{"compound": "CH2NH2(a) → CH2(a) + NH2(a) on the iridium (111) surface", "method": "optB88-vdW//rev-vdW-DF2", "remark": "the same calculation in rev-vdW-DF2 missed its lab check", "activation barrier from the adsorbed reactant [eV]": 1.86}
{"compound": "gaseous In(OH)", "system": "name: hydroxoindium", "method": "ωB97M-V//ωB97X-D3(BJ)", "remark": "not checked against measurements", "vertical ionization energy [eV]": 9.16, "adiabatic ionization energy [eV]": 9.10}
{"compound": "low-density a-InGaZnO4 model with ρ = 5.53 g·cm⁻³", "system": "Zn atom (bonded to 4 O at 1.91 to 2.20 Å), pristine structure from quench run 4", "method": "DFT (r2SCAN)", "remark": "such values missed their lab check; a learned potential made the glass", "quadrupole coupling C_Q of ⁶⁷Zn [MHz]": -38.2, "field-gradient asymmetry η": 0.88}
{"compound": "amorphous Ga2O3", "system": "Ga atom (bonded to 5 O; 3.76 Å from the defect) at an O vacancy holding one H (charge -1; as H on metal; the missing O was bonded to 3 Ga; nearest metals Ga at 1.7 Å, Ga at 1.9 Å, Ga at 2.3 Å, Ga at 3.4 Å and Ga at 3.6 Å)", "method": "HSE06 on r²SCAN geometries", "remark": "such values missed their lab check; a learned potential made the glass; metals trap two of the electrons, and in HSE06 such forms are almost never as stable as charge +1", "quadrupole coupling C_Q of ⁷¹Ga [MHz]": 20.4}
{"compound": "AlHCl2* → AlHCl* + Cl* on Rh(111)", "method": "rev-vdW-DF2", "Al-Cl distance in the transition state (breaking bond) [Å]": 2.39, "magnitude of the transition state's imaginary frequency (rigid slab) [cm-1]": 51, "net Bader charge on the adsorbate in the transition state [e]": 0.52, "zero-point correction to the forward barrier [eV]": -0.01}
{"compound": "polar orthorhombic (Pca21) Hf0.5Zr0.5O2 with Ti on 6.25% of the cation sites", "system": "(111) film biaxially strained by +2%, one Hf15Zr15Ti2O64 SQS, P reversal in 32 f.u., lowest path found, path unconstrained", "method": "HSE06 on r²SCAN+rVV10 geometries", "remark": "not checked against measurements", "switching barrier [meV per formula unit]": 35.6}
{"compound": "TiSi2", "space_group": "Fddd", "system": "fluorine interstitial (F_i), in equilibrium with HF and H2 at 1 bar each, compound phases excluded", "method": "PBEsol on rescaled r²SCAN geometries", "remark": "not checked against measurements", "log10 of the solubility in F atoms per host atom (100 °C)": -42.9, "log10 of the solubility in F atoms per host atom (400 °C)": -25.7, "log10 of the solubility in F atoms per host atom (800 °C)": -17.6}
{"compound": "thermal ALD of ruthenium films on Ru(10-15) from the trimethylenemethane complex Ru(tmm)(CO)3 with O3 as the second reactant", "system": "doses: 10 Pa for 2 s then 100 Pa for 10 s, with 5 s purges, tmm: trimethylenemethane", "method": "a mean-field microkinetic model on optB88-vdW//rev-vdW-DF2 (worse than guessing on published processes)", "remark": "this model missed its lab check; every site acts as a step edge in the model; the precursor already loosens a ligand as it lands; the model has no sink for the precursor's carbon, so any that stays limits growth; no sign that the precursor is stable; saturation is unsure, as dense layers rebuild the surface", "highest temperature of the ALD window (scanned from 50 to 400 °C) [°C]": 400}
{"compound": "wz-AlN with a cation-site Sc concentration of 50%", "system": "(0001) film biaxially strained by +2%, one Al24Sc24N48 SQS, P reversal in 48 f.u., lowest path found, path unconstrained", "method": "HSE06 on r²SCAN+rVV10 geometries", "remark": "not checked against measurements", "switching barrier [meV per formula unit]": 10.4}
{"compound": "NiSi2", "space_group": "Fm-3m", "system": "V_Ni–V_Si complex", "method": "DFT (r2SCAN)", "remark": "not checked against measurements", "migration volume [Å³]": -8.9, "magnitude of the saddle's imaginary frequency [THz]": 4.3}
{"compound": "outward hopping of O at the Al termination of RuAl(100)", "system": "1.4 at./nm² of O, subsurface-to-surface migration between the most stable sites, starting depth up to 2.15 Å", "method": "r²SCAN+rVV10 on rescaled rev-vdW-DF2 geometries", "remark": "not checked against measurements", "overall barrier (without zero-point energy) [eV]": 0.48}
{"compound": "gas-phase reaction Al(N(CH3)2)2(CH3O) → Al(N(CH3)2)(CH3N)(CH3O) + CH3", "method": "a collision-limit estimate on ωB97M-V//PBE0-D3(BJ) with Lindemann falloff", "remark": "not checked against measurements", "log10 of an upper bound on the rate constant in s⁻¹ (300 °C, in 100 Pa of N2)": -13.3}
{"compound": "gaseous Pd(O2CH)⁻", "system": "singlet, rearranged, anion of: (formato)palladium", "method": "ωB97X-D3(BJ)", "Hirshfeld charge on the Pd atom [e]": -0.15}
{"compound": "Al", "space_group": "Fm-3m", "system": "brittle cleavage on a (111) plane containing an interstitial helium layer, 3.63 He atoms/nm² (1 per 4 primitive surface cells), charge-neutral supercell, cleaved between atomic layers 2.30 Å apart", "method": "DFT (r2SCAN)", "remark": "the guests by themselves already part the crystal", "traction (at a rigid opening of 0.25 Å) [GPa]": 2.28, "traction (at a rigid opening of 0.45 Å) [GPa]": 2.97, "traction (at a rigid opening of 0.65 Å) [GPa]": 3.24, "traction (at a rigid opening of 0.72 Å) [GPa]": 3.26, "traction (at a rigid opening of 0.9 Å) [GPa]": 3.16, "traction (at a rigid opening of 1.4 Å) [GPa]": 2.29}
{"compound": "gaseous Re(O)Me⁻", "system": "quartet, anion of: methyloxorhenium", "method": "PBE0-D3(BJ)//ωB97X-D3(BJ)", "remark": "a ground state's spin is unsure", "electronic energy of the doublet relative to the quartet [eV]": 0.03}
{"compound": "the reaction CH3OH* → CH2OH* + H* on Si-terminated PtSi(011) (axes b < a < c)", "method": "rev-vdW-DF2", "remark": "this method missed its lab check", "activation barrier from the adsorbed reactant [eV]": 1.48, "energy of the transition state relative to the gas-phase reactant [eV]": 0.67}
{"compound": "Ge dangling bond (backed by two O and one Ge) with added F near the interface of GeO2 on Ge(001) (model 2)", "system": "1.2 Å from interface 1 on the amorphous GeO2 side", "method": "HISS", "remark": "one site in one model; shallow levels aren't counted; a lower structure may be missing", "stable charge across the gap of Ge [e]": 0.00}
{"compound": "clean W(110)", "system": "reaction [C5H7O2]* + Mo(MeCp)(CO)2(NO) → [C5H7O2]Mo(MeCp)(CO)(NO)* + CO (Mo(MeCp)(CO)2(NO) = dicarbonyl(methylcyclopentadienyl)(nitrosyl)molybdenum) at a full inhibitor layer of acetylacetone (enol) (bound by Hacac → C5H7O2* + ½ H2; 2.7 per nm²), 1.48 nm² surface unit cell", "method": "r²SCAN+rVV10", "remark": "not checked against measurements", "reaction energy (from the separated reactants to the adsorbed products) [eV]": 0.94}
{"compound": "β-Si3N4", "system": "hydrogen–carbon defect pair (H_i–C_Si), N↑ − N↓ equivalent to 0 μB at q = -1 and 1 μB at q = -2", "method": "hybrid DFT (HSE06)", "remark": "it has rearranged away from the named sites; one charge is never the lowest (negative U); such values missed their lab check", "relaxation energy (charge -1, from the geometry of charge -2) [eV]": 2.09}
{"compound": "hydroxylated m-ZrO2(-111) with 4.5 bridging OH/nm²", "system": "reaction O-H* + Hf(NMe2)4 → O-Hf(NMe2)3* + HNMe2 (Hf(NMe2)4 = tetrakis(dimethylamido)hafnium) at a full inhibitor layer of ethanol (bound by EtOH + OH* → C2H5O* + H2O; 4.5 per nm²), less one molecule per cell,, lateral cell area 1.33 nm², under 10 Pa of gas", "method": "transition-state theory on HSE06-D3(BJ)//r²SCAN+rVV10", "remark": "not checked against measurements; with estimated vibrations", "Arrhenius activation energy of the reaction from the adsorbed state (250 °C) [eV]": 0.12, "log10 of the rate constant of the reaction from the adsorbed state in s⁻¹ (250 °C)": 12.0, "log10 of the reverse rate constant in s⁻¹ (250 °C)": 7.1, "log10 of the reaction probability per collision (250 °C)": 0.0}
{"compound": "cubic GaAs", "system": "rhodium replacing gallium (Rh_Ga)", "method": "DFT (r2SCAN)", "distance from the Rh atom to its nearest neighbour, As (charge +1) [Å]": 2.39, "displacement of the Rh atom from the lattice site (charge +1) [Å]": 0.01, "distance from the Rh atom to its nearest neighbour, As (charge 0) [Å]": 2.37, "displacement of the Rh atom from the lattice site (charge 0) [Å]": 0.21, "distance from the Rh atom to its nearest neighbour, As (charge -1) [Å]": 2.38, "displacement of the Rh atom from the lattice site (charge -1) [Å]": 0.13}
{"compound": "p(2×2) asymmetric-dimer reconstruction of clean Si(100)", "system": "C atom (in C6H7; bonded to 3 C, and to Si of the surface) of reacted Pt(MeCp)Me3 (split into C8H13Pt (on Si) and CH3 (on Si)), adsorbate coverage of 0.85 per nm²", "method": "r²SCAN+rVV10", "remark": "other products may be lower", "shortest bond length C-C [Å]": 1.48, "longest bond length C-C [Å]": 1.53, "bond length C-Si (to the surface) [Å]": 1.98, "height above the adsorbate-free surface's top heavy atom [Å]": 1.6}
{"compound": "a-Ta2O5 slab with 4.7 surface OH per nm²", "system": "reaction O-H* + MoO2Cl2 → O-MoO2Cl* + HCl at a full inhibitor layer of butylphosphonic acid (bound by BuPO3H2 + OH* → PC4H10O3* + H2O; 4.7 per nm²), less one molecule per cell,, lateral cell area 1.27 nm², under 10 Pa of gas", "method": "transition-state theory on optB88-vdW//r²SCAN+rVV10", "remark": "not checked against measurements; one patch of a glass that a learned potential made; the reference layer relaxed to a lower form; the slab has a lower form; with estimated vibrations", "log10 of the net rate per site in s⁻¹, ignoring competing reactions (250 °C)": -7.6, "log10 of the net rate per site in s⁻¹, ignoring competing reactions (400 °C)": -6.1, "log10 of the net rate per site in s⁻¹, ignoring competing reactions (550 °C)": -5.1}
{"compound": "the aqueous cleavage of the B-O bond of B(OH)F-OSi(OH)3 (a cluster model of borosilicate glass) by HF", "system": "3 further explicit waters, etchant at 1 mol/L, an alternative to the lowest path found, associative path", "method": "ωB97M-V/C-PCM//B3LYP-D4", "remark": "this method missed its lab check", "Gibbs energy barrier at 25 °C (largest rise from the reactants or any minimum reached first) [kJ/mol]": 47.5}
{"compound": "gas-phase ion-pair formation e⁻ + Sn(hmds) → Sn⁺ + hmds⁻ + e⁻", "system": "hmds: bis(trimethylsilyl)amido", "method": "r²SCAN-D4//ωB97X-D3(BJ)", "remark": "not checked against measurements", "thermochemical threshold energy at 0 K [eV]": 7.91}
{"compound": "rutile SnO2", "system": "hydrogen–indium defect pair (H_i–In_Sn), charge-state-specific ground-state geometry", "method": "HSEsol", "remark": "not checked against measurements", "lowest principal value of the elastic dipole (positive if it expands the crystal) (charge 0) [eV]": 4.7, "middle principal value of the elastic dipole (positive if it expands the crystal) (charge 0) [eV]": 7.9, "highest principal value of the elastic dipole (positive if it expands the crystal) (charge 0) [eV]": 10.9}
{"compound": "a shorted capacitor of wurtzite AlN (0001) between SrO-ended SrVO3(001) electrodes", "system": "8 cation planes thick, cubic perovskite SrVO3 strained to fit the film, single domain", "method": "RPBE on r²SCAN+rVV10 geometries", "remark": "not checked against measurements; an electrode reconstructed; an interface reacted; sensitive to spin; a band edge is near the Fermi level in r2SCAN+rVV10, so carriers may spill into the film", "out-of-plane electric field in the film (negative if it opposes the polarization) [MV/cm]": -23.8}
{"compound": "clean GaN(0001)-2×2 with Ga adatoms", "system": "reaction CH4(g) → CH3* + H* (dissociative adsorption; CH3 goes to the Ga rest atom and H to the Ga adatom) at an adatom and the nearest rest atom (bare Ga and bare Ga), 1.05 nm² cell", "method": "r²SCAN+rVV10", "remark": "this method missed its lab check on barriers", "activation barrier (from the adsorbed state) [eV]": 1.11, "transition-state energy (relative to the separated reactants) [eV]": 0.90, "reverse barrier [eV]": 1.84, "overall barrier (largest rise from any state to a later one) [eV]": 1.11}
{"compound": "rock salt AlN with Sc on 37.5% of the cation sites", "system": "stress-free, one quasi-random Al30Sc18N48 cell", "method": "DFT-LDA", "remark": "the same calculation in HSE06 missed its lab check", "computed band gap (counting any defect levels) [eV]": 1.0}
{"compound": "single Pb adatom on freestanding graphene with a trivacancy (V3)", "method": "rev-vdW-DF2 on r²SCAN+rVV10 geometries", "remark": "not checked against measurements; leaving the opening costs more", "barrier to pass through the sheet from where it lands [eV]": 2.02}
{"compound": "gaseous Te(CF3)", "system": "name: (trifluoromethyl)tellurium", "method": "binary-encounter-Bethe (BEB) theory on Hartree-Fock orbitals with an ωB97M-V threshold", "remark": "not checked against measurements", "electron-impact ionization rate coefficient (Maxwellian electrons, kT = 2 eV) [m³/s]": 3.1e-16, "electron-impact ionization rate coefficient (Maxwellian electrons, kT = 3 eV) [m³/s]": 2.1e-15, "electron-impact ionization rate coefficient (Maxwellian electrons, kT = 5 eV) [m³/s]": 1.2e-14, "electron-impact ionization rate coefficient (Maxwellian electrons, kT = 10 eV) [m³/s]": 5.7e-14}
{"compound": "α-quartz SiO2", "space_group": "P3221", "system": "germanium–arsenic defect pair (Ge_Si–As_Si), charge 0, spin 1/2, about C1 symmetry, nucleus: O with 1 Si at 1.63 Å and 1 As at 1.73 Å, 1.73 Å from the atom with the most spin", "method": "hybrid DFT (HSE06)", "remark": "this charge is never the stable one", "net p spin on the atom (in its PAW sphere) [electrons]": 0.022}